Simulation summary

HSE06 ΔSCF predicts that an O atom (bonded to 2 Si at 1.63 to 1.64 Å with an angle of 157°; 2.2 Å from the defect's centre; 3.5 Å into the amorphous SiO2 from the interface) at an O vacancy (charge 0; 2.6 Å into the amorphous SiO2 from the interface) in a stack of SiO2-covered 4H-SiC(1-100) (remark: atoms' shifts narrowly missed their lab check; one small model of the interface) has a XPS binding-energy shift of O 1s from the same atom's defect-free value of -0.21 eV.

HSE06 ΔSCF on r2SCAN geometries predicts that a nearest-neighbor C_O–Be_Ga pair in monoclinic gallium(III) oxide (charge +1, on the O site with 3 Ga at 1.84 to 1.94 Å and the Ga site with 4 O at 1.84 to 1.87 Å, atom: O with 1 C at 1.28 Å and 1 Ga at 1.97 Å, 1.3 Å from the defect) (remark: such values missed their lab check) has an oxygen 1s core-electron binding energy minus its value at the same site in the defect-free lattice of 2.23 eV and an O 1s binding energy minus its site-averaged value in the defect-free lattice of 2.00 eV.

r2SCAN ΔSCF predicts that an O atom (of a hydroxyl; neighbours Zn at 1.95 Å (which has 4 O), Zn at 2.00 Å (4 O); H at 0.983 Å; 0.98 Å from the defect) at interstitial H (charge +1; as a hydroxyl; nearest metals Zn at 2.4 Å, Zn at 2.6 Å, Zn at 3.1 Å, Ga at 3.1 Å and Zn at 3.1 Å) in a-Ga-Zn-O (cation ratio Ga:Zn = 1:5) (remark: a learned potential made the glass; without the cell's charged background, about 0.2 eV higher per unit of positive charge) has an EB(O 1s) − ⟨EB(O 1s, defect-free film)⟩ of 1.34 eV.

PBEsol ΔSCF on r2SCAN+rVV10 geometries gives an O atom (bonded to H and O; accepting an H bond from O, donating an H bond to O) of intact adsorbed H2O2 on hydroxylated monoclinic HfO2(001) surface (7.6 bridging OH/nm²) (adsorption density 0.95 nm⁻²) (remark: not checked against measurements; less sure, as electrons probably drifted into a level that the hole pulls down) an O 1s binding energy shift relative to the O atom bonded to H and O in gas-phase H2O2 of -2.56 eV.